With ensemble Monte Carlo (on r²SCAN's valleys corrected by HSE06), we obtain for As3 K1 Si3 (space group Cmc2_1) (bands: hse06, direction: fastest, kelvin: 300, field: 100, length: 50) a v_drift (electrons, F = 100 kV/cm) of 0.54 10⁷ cm/s, an electron ⟨E⟩ at 100 kV/cm of 0.075 eV, a mean electron velocity over the first 50 nm of travel (E = 100 kV/cm) of 0.53 10⁷ cm/s and a μ_e along the field (Monte Carlo) of 76 cm2/V·s.

Calculations on silicon disulfide (space group P2_1/c) with ensemble Monte Carlo (on r²SCAN's valleys corrected by HSE06) yield a v_drift (electrons, F = 100 kV/cm) of 0.86 10⁷ cm/s.

Calculations on Ga1 Si1 Te1 (space group R-3m) with ensemble Monte Carlo (on r²SCAN's valleys corrected by HSE06) (remark: with couplings borrowed from higher states) yield a v_drift (electrons, F = 100 kV/cm) of 0.60 10⁷ cm/s.

Calculations on Cd4 Li1 Mg2 Te8 Y1 (space group P-3m1) (bands: hse06, direction: fastest, kelvin: 300, field: 100, length: 50) with ensemble Monte Carlo (on r²SCAN's valleys corrected by HSE06) yield a v_drift (electrons, F = 100 kV/cm) of 0.43 10⁷ cm/s, an electron ⟨E⟩ at 100 kV/cm of 0.060 eV, a mean electron velocity over the first 50 nm of travel (E = 100 kV/cm) of 0.42 10⁷ cm/s and a μ_e along the field (Monte Carlo) of 48 cm2/V·s.

Calculations on magnesium sulfide (space group F-43m) with ensemble Monte Carlo (on r²SCAN's valleys corrected by HSE06) yield a v_drift (electrons, F = 100 kV/cm) of 1.33 10⁷ cm/s.

Calculations on Li5MgZnAs3 (lithium magnesium zinc arsenide) (space group Cm) with ensemble Monte Carlo (on r²SCAN's valleys corrected by HSE06) yield a v_drift (electrons, F = 100 kV/cm) of 0.98 10⁷ cm/s.